Computed values

bixbyite In₂O₃ (Ia3̄), sodium atom occupying an indium lattice site, C2-symmetric In site, neutral, 1e20 defects/cm³, 300 K, relaxation-time approximation; r2SCAN + T-matrix and Boltzmann transport (remark: this method missed its lab check); frequency below which phonons contribute 50% of κL 1.3 THz; MFP below which phonons contribute 50% of the lattice thermal conductivity 160 nm
3C-SiC, germanium atom occupying a carbon lattice site, charge +2, 2 unpaired electrons, no free-carrier scattering, 1e20 defects/cm³, 300 K, relaxation-time approximation; r2SCAN + T-matrix and Boltzmann transport (remark: this method missed its lab check on dopants that give free carriers; the defect's scattering is probably a little low; leaves out scattering by the defect's spin or reorientation; may not be converged in the phonon mesh; rough, as its electronic state depends on the k-points); frequency below which phonons contribute 50% of κL 1.9 THz; MFP below which phonons contribute 50% of the lattice thermal conductivity 3600 nm